First-principles data

Task: estimate the PBEsol result for WV4Mn (F-43m).
Answer: average volume per atom 13.4 Å³/atom

Task: estimate the HSE12s result for MgCdPbZnSe4 (I-4) (+2% uniaxial strain along [110]).
Answer: calculated smallest direct gap 2.782 eV

Q: What does r²SCAN give for Ag3CrS4 (P-43m)?
A: The density ρ is 3.843 g cm⁻³, the average nearest-neighbour interatomic distance is 2.323 Å, the cell length a is 6.016 Å and the mean distance d_avg of the 4 nearest atoms from the S site is 2.431 Å.

Q: What does HSE06 give for GaAgFr2F6 (Fm-3m) (+1.5% (111) biaxial strain)?
A: The calculated bandgap is 4.85 eV.

Task: estimate the r2SCAN0 result for AuCu5As2 (I4/mmm) (remark: doubtful: it includes the strain energy of another functional's geometry).
Answer: enthalpy of mixing ΔH_mix from the Pm-3m end members Cu3As and Au3As -7.847 meV/atom

Task: estimate the PET-OMAD-S (machine-learned potential) result for Al3InP3Sb (Pmm2) (+1.5% (001) biaxial strain) (remark: without LO-TO splitting).
Answer: highest optical phonon frequency at Γ 404 1/cm

Q: What does HSE06 give for NaLi3Be2S4 (Cm) (remark: doubtful: it includes the strain energy of another functional's geometry)?
A: The enthalpy of mixing ΔH_mix from the Ibam end members Na2BeS2 and Li2BeS2 is 16.72 meV/atom.

Task: estimate the HSE06+D3(BJ) result for Sn2ZrS4Se2 (P3m1) (uniaxially strained by +3% along [11-20]).
Answer: calculated bandgap 1.20 eV